First-principles data

With r2SCAN with half a core hole, we obtain for an O atom (neighbours Ga at 1.82 Å (which has 5 O), Ga at 1.86 Å (5 O), In at 2.07 Å (5 O); 3.01 Å from the defect) at an O vacancy (charge 0; the missing O was bonded to 1 In and 2 Ga; nearest metals Ga at 1.6 Å, Ga at 1.6 Å, In at 2.3 Å, Ga at 3.5 Å and Ga at 3.8 Å) in non-crystalline In–Ga–Zn oxide with [In]:[Ga]:[Zn] = 2:3:1 (remark: such values missed their lab check; a learned potential made the glass) a defect-induced shift of the same atom's O K-edge onset of -1.12 eV and an O K-edge XAS centroid shift vs. the same atom in the defect-free structure of -0.17 eV.